gas-phase reaction [Zr(nPr)4]2 → 2 Zr(nPr)4 / PBE0-D3(BJ) (remark: not checked against measurements) / dissociation enthalpy (T = 298 K) 63.9 kJ/mol / reaction entropy ΔSr (298 K, 1 bar) 247 J/(mol K)
methylated a-SiO₂ representing SiOCH, with surface densities of 2.8 nm⁻² for Si-CH₃ and 1.4 nm⁻² for OH, reaction C4H10O3P* + H2O → BuPO3H2 + OH* at a full inhibitor layer of butylphosphonic acid (bound by BuPO3H2 + OH* → PC4H10O3* + H2O; 0.7 per nm²), 1.45 nm² supercell / optB88-vdW//r²SCAN+rVV10 (remark: r2SCAN+rVV10 missed its lab check on layers' densities and losses; one patch of a glass that a learned potential made; the slab may have a lower form) / overall reaction energy, separated reactants to separated products 0.73 eV
sapphire (alumina), nearest-neighbor N_O–C_O pair, charge +1, spin 1, about C1 symmetry, nucleus: Al with 5 O at 1.84 to 2.00 Å and 1 C at 2.14 Å, 2.14 Å from the atom with the most spin / HSE06 (remark: the ground state is unsure; the sign means little, as η is near 1) / aluminum-27 nuclear quadrupole coupling eQV_zz/h 2.96 MHz / EFG asymmetry parameter η 0.97
TiCl4 adsorbed on fluorinated bixbyite Y2O3(111), with 3.1 bridging F per nm², coverage 0.52 per nm², intact / r²SCAN+rVV10 (remark: not checked against measurements; partly dissociated, with a bond stretched by over 18%; a bond of the surface opens) / ΔE_ads (negative means binding) -2.84 eV
F-doped amorphous In-Ga-O (one F_O, In:Ga = 1:1), charge -1, as a fluoride ion, with two electrons trapped near it, with F bonded to Ga at 1.94 Å, In at 2.23 Å / r2SCAN (remark: a learned potential made the glass; in a larger cell the conduction band may take its electrons) / maximum harmonic wavenumber ν̃_max of the defect atoms, host held fixed 389 cm⁻¹ / atoms-in-molecules (AIM) charge on that fluorine atom -0.81 e
bare RuAl(110), Hf atom (in C11H22HfN3; bonded to 3 N and C, and to Ru and Al of the surface) of reacted HfCp(NMe2)3 (split into C11H22HfN3 (on Al and Ru) and H (on Ru)), coverage 1.00 per nm² / r²SCAN on r²SCAN+rVV10 geometries (remark: other products may be lower) / Hf Bader charge (ground state) 2.21 e / final-state partial charge on Hf from Bader analysis, including the charge of the core hole 2.02 e / Bader electron gain ΔN of the adsorbate in response to core ionization (overestimates the transferred charge) 0.94
CoSi₂(111) without adsorbates, its outer trilayer consisting of one Co plane between two Si planes, surface Co atom (bonded to 7 Si, and to C of the adsorbate; 0.3 Å below the adsorbate-free surface's top heavy atom) beside intact adsorbed CO, adsorption density 0.91 nm⁻² / r²SCAN ΔSCF on r²SCAN+rVV10 geometries (remark: its lab check passed, but had no case like this) / Co 2p3/2 binding energy shift relative to the substrate peak 0.49 eV / Co 2p3/2 initial-state shift vs. the substrate line 0.59 eV / Co 2p3/2 XPS shift due to final-state effects, measured from the substrate's own peak -0.10 eV
one Kr atom on free-standing graphene with a six-atom hole (one ring), transition-state structure for through-plane transport / r²SCAN+rVV10 (remark: within the noise) / imaginary wavenumber along the reaction path (frozen sheet) 27 cm⁻¹